C substituting for B in ReB2-type WB2 (P63/mmc) (1 in 16) was studied in r2SCAN, where its a equals 2.916 Å, its c-axis lattice parameter equals 7.713 Å, its average bond length at the dopant site (3 nearest neighbors) equals 1.752 Å and its change in average atomic volume equals -0.918 %.

The (110) surface of Zr2Pt2AlBi (I-42d) (11.2 Å film) was studied in HSE06 (remark: doubtful: it includes the strain energy of another functional's geometry), where its surface energy γ equals 1.77 J/m².

Within r2SCAN+D3(BJ), Pt3Se4Te2 (Cm) is found to have an average DOS within approximately ±0.2 eV of the Fermi level of 0.278 states/eV per atom.

Within r2SCAN+rVV10, a neutral Se vacancy (3-fold site) in Ga2Se3 (I41md) (40-atom cell, Ga-rich) is found to have a defect formation enthalpy ΔHf of 1.16 eV.

Within r2SCAN, a neutral Sn vacancy in CuSnSb (P3m1) (27-atom cell) is found to have an average outward breathing displacement of the defect's nearest neighbours of 0.004 Å and a largest displacement of a host atom of 0.176 Å.

the RbK₂I₃ (100) surface (Immm, orthorhombic) (thickness t = 10.0 Å) was studied in r2SCAN, where its surface energy γ equals 0.20 J/m².

A neutral vacancy on the Mo sublattice in NbW₃MoC₅ (P3m1, trigonal) (cell size N_atoms = 40) was studied in optB86b-vdW, where its average DOS within approximately ±0.4 eV of the Fermi level equals 0.316 states/eV per atom.

Ge at the Sb position in CaZnSbH (R3̄m, rhombohedral) (1/8 substitution) was studied in r2SCAN+SOC, where its substitution energy equals 1.06 eV.